First-principles data

compound	symmetry	theory	remark	ΔE$_{f}$ [eV atom⁻¹]
AuInSn	P42/mmc	r2SCAN	-	-0.19
SrRuPF	P4/nmm	r2SCAN+SOC	doubtful: it includes the strain energy of another functional's geometry	-2.27
YSc$_{5}$Rh$_{3}$Pd$_{3}$	Imm2	PBEsol	-	-0.90
V$_{4}$CrMn$_{3}$	P4/mmm	SevenNet-0 (machine-learned potential)	-	-0.23
Sc$_{8}$ZrN$_{6}$	R$\bar{3}$	PBEsol	-	-1.70
Mo$_{3}$CoNi$_{2}$Si$_{3}$	Imm2	HSE06	doubtful: it includes the strain energy of another functional's geometry	0.15
Cd$_{3}$ZnS$_{3}$Te	Cm	PET-MAD-S 1.6 (machine-learned potential)	-	-0.74
TiWCoRu$_{5}$Al$_{4}$	Pmm2	PBEsol	-	-0.58
Ba$_{4}$Sn$_{3}$GeO$_{12}$	P1	r2SCAN	-	-2.36
MgBi$_{2}$Te$_{4}$	R$\bar{3}$m	PET-OMat-S+D3(BJ) (machine-learned potential)	-	-0.40
Ba$_{4}$HfRu$_{3}$O$_{12}$	R$\bar{3}$m	MACE-MPA-0 (machine-learned potential)	-	-2.33
ordered NbTe$_{1.5}$Se$_{1.5}$	Pm	TM	doubtful: it includes the strain energy of another functional's geometry	-0.54
ZrTaNb$_{2}$	P4/mmm	optB88-vdW	-	0.05
TiV$_{5}$	Cmmm	HSE06	doubtful: it includes the strain energy of another functional's geometry	0.06
Au2CdSiSe4	Pmn21	PBEsol	-	-0.23
RbICl	Cmcm	r2SCAN	-	-1.44